* ordered Ba₀.₅Ca₀.₅Ga₂O₄ (110) in No. 44: the study of adsorption in HSE06 (starting from r2SCAN's structures) E_ads(F) from HSE06 0.16 eV
* MgSc₂O₄ (100) in No. 227: the study of adsorption in HSE06 (starting from r2SCAN's structures) E_ads(F) from HSE06 1.09 eV
* Ca₅ZnO₆ (131) in No. 12: the study of adsorption in HSE06 (starting from r2SCAN's structures) E_ads(F) from HSE06 0.86 eV
* Y₃AlO₆ (110) in No. 36: the study of adsorption in HSE06 (starting from r2SCAN's structures) E_ads(F) from HSE06 0.69 eV
* La2Zr2O7 in Fd-3m, (210) surface: the study of adsorption in HSE06 (starting from r2SCAN's structures) E_ads(F) from HSE06 -0.56 eV
* CaFe2O4-type BaLa₂O₄ (010): the study of adsorption in HSE06 (starting from r2SCAN's structures) E_ads(F) from HSE06 -0.271 eV
* ZnAl₂O₄ spinel (100) in No. 227: the study of adsorption in HSE06 (starting from r2SCAN's structures) E_ads(F) from HSE06 1.26 eV